Computed values

5-layer stack of WSe2 in AbA BcB CaC AcA CaC stacking, sites lettered from the bottom, anions in capitals
functional: rev-vdW-DF2
remark: not checked against measurements
vacuum-aligned VBM (upper-side vacuum): -5.104 eV
conduction band edge with respect to the vacuum level above the slab: -4.065 eV

a 3-layer stack of MoS2 in AbA BcB CbC stacking, sites lettered from the bottom, anions in capitals
functional: rev-vdW-DF2
remark: not checked against measurements
vacuum-aligned VBM (upper-side vacuum): -5.615 eV
conduction band edge with respect to the vacuum level above the slab: -4.546 eV

5-layer stack of WS2 in AbA BaB AcA CaC AcA stacking, sites lettered from the bottom, anions in capitals
functional: rev-vdW-DF2 with spin-orbit coupling
remark: not checked against measurements
VB edge position at Γ relative to E$_{vac}$ on the upper side: -5.377 eV
VBM weight on layer 1 from the bottom: 3 %
VBM weight on layer 2 from the bottom: 19 %
VBM weight on layer 3 from the bottom: 39 %
VBM weight on layer 4 from the bottom: 32 %
VBM weight on layer 5 from the bottom: 7 %

MoSe$_2$ multilayer with 4 layers in AbA BaB AbA BaB registry, sites lettered from the bottom, anions in capitals
functional: LDA
remark: not checked against measurements
vacuum-aligned VBM (upper-side vacuum): -5.208 eV
conduction band edge with respect to the vacuum level above the slab: -4.371 eV